Task: estimate the PET-OMAD-S (machine-learned potential) result for CuInSe2 (P-4m2).
Answer: relative energy E_rel (reference: I-42d structure) 1.11 meV per atom

Q: What does MACE-MPA-0+D3(BJ) (machine-learned potential) give for 2H-stannic sulfide?
A: The relative energy E_rel (reference: I-42d structure) is -122.1 meV per atom.

Task: estimate the PBEsol result for ordered InSb0.5As0.5 (P-4m2).
Answer: relative energy E_rel (reference: I-42d structure) 13.67 meV per atom

Task: estimate the MACE-MPA-0 (machine-learned potential) result for CuGaSe2 (I41/amd).
Answer: relative energy E_rel (reference: I-42d structure) 239.3 meV per atom

Task: estimate the PW91 result for MgZnO2 (R-3m).
Answer: relative energy E_rel (reference: I-42d structure) 29.01 meV per atom

Task: estimate the PBE result for CuInS2 (R3m) (remark: doubtful: it includes the strain energy of another functional's geometry).
Answer: relative energy E_rel (reference: I-42d structure) 80.62 meV per atom

Q: What does PBE give for cadmium tin diarsenide (R-3m) (remark: doubtful: it includes the strain energy of another functional's geometry)?
A: The relative energy E_rel (reference: I-42d structure) is 141.8 meV per atom.

Task: estimate the WC result for silicon(IV) oxide (I41/amd).
Answer: relative energy E_rel (reference: I-42d structure) 23.88 meV per atom

Task: estimate the r2SCAN result for ZnSnAs2 (R3m) (remark: doubtful: it includes the strain energy of another functional's geometry).
Answer: relative energy E_rel (reference: I-42d structure) 43.44 meV per atom

Task: estimate the PBEsol result for chalcopyrite silver gallium disulfide (started as Cc).
Answer: relative energy E_rel (reference: I-42d structure) 0.000 meV per atom

Task: estimate the r2SCAN result for zinc germanium diarsenide (P-4m2).
Answer: relative energy E_rel (reference: I-42d structure) 28.59 meV per atom

Q: What does LDA give for germanium disulphide (Pa-3) (remark: doubtful: it includes the strain energy of another functional's geometry)?
A: The relative energy E_rel (reference: I-42d structure) is 294.9 meV per atom.